{"formula": "BiOBr on PtO2", "xc": "r²SCAN+rVV10 with HSE06 band edges", "remark": "this method failed a lab check: barrier for holes", "valence band step from the top layer to the bottom layer [eV]": -0.334}
{"formula": "InSe/CdPSe3 van der Waals heterostructure", "xc": "r²SCAN+rVV10 with HSE06 band edges", "remark": "this method failed a lab check: barrier for holes", "valence band step from the top layer to the bottom layer [eV]": 0.223}
{"formula": "HfSe2 on MoSe2", "xc": "r²SCAN+rVV10 with HSE06 band edges", "remark": "this method failed a lab check: barrier for holes", "valence band step from the top layer to the bottom layer [eV]": 0.244}
{"formula": "ZrSeS/PtS2 van der Waals heterostructure", "xc": "r²SCAN+rVV10 with HSE06 band edges", "remark": "this method failed a lab check: barrier for holes", "valence band step from the top layer to the bottom layer [eV]": -0.652}
{"formula": "MoS2 on HfSSe", "xc": "r²SCAN+rVV10 with HSE06 band edges", "remark": "this method failed a lab check: barrier for holes", "valence band step from the top layer to the bottom layer [eV]": 0.0443}
{"formula": "PbBi2Te4/SnS2 van der Waals heterostructure", "xc": "r²SCAN+rVV10 with HSE06 band edges", "remark": "this method failed a lab check: barrier for holes", "valence band step from the top layer to the bottom layer [eV]": -1.63}
{"formula": "MoO3/HfNCl van der Waals heterostructure", "xc": "r²SCAN+rVV10 with HSE06 band edges", "remark": "unreliable, as it has next to no gap; this method failed a lab check: barrier for holes", "valence band step from the top layer to the bottom layer [eV]": 2.14}
{"formula": "TiNBr/CdPSe3 van der Waals heterostructure", "xc": "r²SCAN+rVV10 with HSE06 band edges", "remark": "this method failed a lab check: barrier for holes", "valence band step from the top layer to the bottom layer [eV]": 0.706}
{"formula": "PtSeS on Mo0.5W0.5Te2", "xc": "r²SCAN+rVV10 with HSE06 band edges", "remark": "this method failed a lab check: barrier for holes", "valence band step from the top layer to the bottom layer [eV]": 1.65}
{"formula": "ZrSSe/PtSTe van der Waals heterostructure", "xc": "r²SCAN+rVV10 with HSE06 band edges", "remark": "unreliable, as it has next to no gap; this method failed a lab check: barrier for holes", "valence band step from the top layer to the bottom layer [eV]": 1.12}
{"formula": "MoTe2/phosphorene van der Waals heterostructure", "xc": "r²SCAN+rVV10 with HSE06 band edges", "remark": "this method failed a lab check: barrier for holes", "valence band step from the top layer to the bottom layer [eV]": -0.234}
{"formula": "MoS2/ZrSeS van der Waals heterostructure", "xc": "r²SCAN+rVV10 with HSE06 band edges", "remark": "this method failed a lab check: barrier for holes", "valence band step from the top layer to the bottom layer [eV]": -0.0198}